Simulation summary

We ran PBE0-D3(BJ) on r2SCAN+rVV10 geometries on the reaction Ti-O + H2O → Ti-OH + H-O of one molecule with one Ti-O bond in non-crystalline TiSi2O6 (attack on the Ti of an TiO4 unit at one 1.75 Å bond chosen for a low saddle point, leaving O shared by 2 Ti with a bridging angle of 99°) (remark: barely checked against measurements; a learned potential made the glass; other bonds change too; probably about 0.2 eV too low, to judge by coupled cluster on molecules; the search is unsure in glasses with a metal; the attacked bond doesn't fully break; counted from a lower form of the glass) and found that its energy of the activated complex relative to the free gas and the bare glass is -0.20 eV. When an O atom (bonded to 3 In and 1 Ga; 3.03 Å from the defect) at interstitial H (charge -1; as H on metal; nearest metals Ga at 1.5 Å, In at 2.3 Å, In at 2.9 Å, In at 3.1 Å and In at 3.3 Å) in amorphous In-Ga-Zn oxide (In:Ga:Zn = 2:1:1) is calculated with r²SCAN (remark: not checked against measurements; a learned potential made the glass; usually not the lowest form at this charge; includes a lasting rearrangement of the glass; without the cell's charged background, about 0.2 eV higher per unit of positive charge; with the core hole its sign may differ), the initial-state O 1s core-level binding energy shift relative to the O average in the defect-free film is 0.12 eV and the change in the atom's initial-state O 1s binding energy on introducing the defect is 0.43 eV. When an iridium vacancy on the (331) face of fcc iridium (supercell enlarged to 180 sites, unreconstructed) is calculated with r²SCAN (remark: not checked against measurements), the formation energy referenced to the bulk is 0.80 eV. We ran rev-vdW-DF2 on r2SCAN+rVV10 geometries on one Cs atom on free-standing pristine graphene (remark: not checked against measurements) and found that its out-of-plane migration barrier through the layer from the landing site is 18.45 eV. When peracetic acid oxidation of the Ge–Ge bond of the Ge model cluster GeH(GeH3)F–GeH3 in water (with 3 extra water molecules treated explicitly, 1 mol L⁻¹ etchant, oxidation via a multistep mechanism) is calculated with ωB97M-V/C-PCM//B3LYP-D4 (remark: this method missed its lab check; the change with temperature is unreliable; ωB97M-V's barriers for Ge and SiGe are far above those from measured etch rates), the base-10 logarithm of the per-bond Eyring rate in s⁻¹ at 80 °C and an etchant concentration of 1 mol L⁻¹ is -9.3. We ran scalar-relativistic r2SCAN on a two-atom system of uncharged Mo and Xe in free space (b = 0 trajectory on the lowest electronic state found, as a function of relative translational energy) (remark: not checked against measurements) and found that its minimum internuclear distance at a collision energy of 1000 eV is 0.713 Å and its minimum internuclear distance at a collision energy of 3000 eV is 0.511 Å. We ran ωB97X-D3(BJ) on gaseous BMe(NEt2)⁻ (singlet, anion of: (diethylamido)(methyl)boron) (remark: more diffuse functions might bind the anion more; the ion is at best metastable) and found that its Hirshfeld partial charge on boron is -0.39 e, its Hirshfeld charge of the methyl ligand is -0.28 e and its total Hirshfeld charge of the N(C2H5)2 fragment is -0.33 e. We ran PBE0-D3(BJ) on the gas-phase reaction Al(N(CH3)2)2(iPr-amd) → AlH(N(CH3)2)(iPr-amd) + CH3NCH2 (iPr-amd: N,N'-diisopropylacetamidinate) and found that its ν‡ (magnitude of the imaginary frequency) is 357 cm⁻¹, its transition-state C–H bond length for the bond being broken is 1.80 Å, its transition-state Al–N bond length for the bond being broken is 2.171 Å and its dTS(Al-H), forming bond is 1.701 Å. We ran r2SCAN+rVV10 on the reaction Si-CH3 + HF → Si-F + CH4 of one molecule with one Si-CH3 bond in amorphous Si40C44H60 (SiC:H, [H] = 42 at.%) (at one 1.89 Å bond picked for a low product, with the attacked Si bonded to 4 C, and the leaving C to 3 H and 1 Si at angles of 104°, 109° and 122° to the bond, at the transition state) (remark: the glass is a bond-switching model) and found that its net charge on the attacked Si by Bader partitioning is 2.72 e, its net Bader charge on the departing C is -0.47 e, its net atomic charge of the molecule's F from Bader analysis is -0.78 e and its partial charge (Bader) on the transferred H is 0.37 e. We ran rev-vdW-DF2 on one niobium atom incorporated on the silicon sublattice of NiSi at 0.3 Å below the Ni/Si-terminated (111) face (b < a < c setting, Nb relaxes off-site) and found that its h_Nb above the clean-surface top atomic plane is -0.18 Å, its Δr(Nb) relative to the lattice site is 0.84 Å, its shortest Nb–Ni distance is 2.39 Å, its shortest Nb–Si distance is 2.65 Å, its AIM atomic charge q_Nb is 1.02 e and its maximum host-atom displacement is 0.33 Å. When an unsupported 8-cation-layer (011) slab cleaved from ferroelectric o-ZrO2 (Pca21) (polar c axis, +3% in-plane biaxial strain, 1 OH⁻ on the P+ face and 1 H⁺ on the P− face per 40 Å²) is calculated with r2SCAN+rVV10 (remark: not checked against measurements; sensitive to the arrangement of H; the k-mesh can miss a band edge), the EA (bulk band edge, positive polar face) is 3.04 eV and the bulk-based EA of the negatively polarized surface is 1.36 eV. When ion-pair production in the gas phase (e + SnH2(PH3) → SnH(PH3)⁺ + H⁻ + e) is calculated with CCSD(T)//ωB97X-D3(BJ) (remark: not checked against measurements), the minimum energy thermochemically required for the reaction at 0 K is 8.37 eV. When an H atom (neighbours Ga at 1.57 Å (which has 4 O); nearest O at 2.77 and 2.83 Å) at an O vacancy holding one H (charge +1; as H on metal; the missing O was bonded to 2 Ga and 1 Zn; nearest metals Ga at 1.9 Å, Zn at 2.4 Å, Ga at 2.9 Å, Ga at 3.0 Å and In at 3.5 Å) in amorphous InGaZnO4 is calculated with HSE06 on r2SCAN geometries (remark: such values missed their lab check, which had only other elements; a learned potential made the glass), the nuclear quadrupole coupling constant C_Q of ²H is 0.072 MHz and the asymmetry ηQ of the quadrupole coupling tensor is 0.01. We ran r2SCAN on r2SCAN+rVV10 geometries on an O atom (in a molecule with no bond to the surface; bonded to C; one of 2 alike) of intact adsorbed RuCpEt(CO)2 on amorphous SiO2 with 4.1 OH per nm² (coverage 0.69 per nm²) (remark: one small patch, and a learned potential made the glass; the surface is metastable, as it has a lower form) and found that its ground-state Bader charge of O is -1.16 e, its Bader atomic charge q(O) in the core-hole final state, hole charge counted is -0.69 e, its increase in the adsorbate's Bader electron population with the core hole (an overestimate of the charge transfer) is 0.05 and its range of initial-state O 1s core-level shifts among like atoms (max − min) is 0.22 eV. We ran ωB97M(2)//PBE0-D3(BJ) on the gas-phase reaction Hf(NMe2)3(OiPr) → HfH(NMe2)3 + Me2CO (remark: not checked against measurements) and found that its ΔH_rxn at 298 K is 218.0 kJ mol⁻¹. We ran r²SCAN on an O atom (bonded to 1 In and 2 Ga; 2.87 Å from the defect) at interstitial H (charge +1; as a hydroxyl; nearest metals In at 2.8 Å, Ga at 2.9 Å, In at 2.9 Å, In at 3.1 Å and In at 3.1 Å) in a-In-Ga-O (cation ratio In:Ga = 3:1) (remark: not checked against measurements; a learned potential made the glass; includes a lasting rearrangement of the glass; without the cell's charged background, about 0.2 eV higher per unit of positive charge; with the core hole its sign may differ) and found that its initial-state O 1s core-level binding energy shift relative to the O average in the defect-free film is 0.04 eV and its change in the atom's initial-state O 1s binding energy on introducing the defect is -0.01 eV.